Simulation summary

At the DFT (PBE) level, rock-salt CsF in No. 225 shows an arithmetic mean of the Voigt and Reuss shear moduli of 9.54 GPa, a Hill-averaged Young's modulus of 24.86 GPa, a second-order elastic constant C$_{11}$ of 37.68 GPa, a second-order elastic constant C$_{12}$ of 12.70 GPa, a second-order elastic constant C$_{44}$ of 7.96 GPa and a highest Γ-point phonon frequency of the simulation cell of 120.0 cm⁻¹. Measurements on it find a shear modulus of 9.61 GPa (NaCl structure, polycrystal, 298 K, Voigt-Reuss-Hill average of single-crystal constants, from single-crystal elastic constants), a Young's modulus of 25.41 GPa (NaCl structure, polycrystal, 298 K, Voigt-Reuss-Hill average of single-crystal constants, from single-crystal elastic constants), a C11 of 44.06 GPa (NaCl structure), a C12 of 12.45 GPa (300 K) and a C44 of 7.58 GPa (rocksalt).
At the DFT (r2SCAN) level, LiI in P63mc (+1.5% shear strain between [11-20] and [0001]) shows an elastic strain energy of 0.252 meV atom⁻¹ and a shear stress component of 0.107 GPa.
According to rev-vdW-DF2, CdCl2-type CdBr$_2$ (+1.2% biaxial strain parallel to (0001)) has an average volume per atom of 30 Å^3/atom.
At the DFT-LDA level, full-Heusler GaRu$_2$Ta shows an average DOS within approximately ±0.2 eV of the Fermi level of 0.058 states/eV per atom.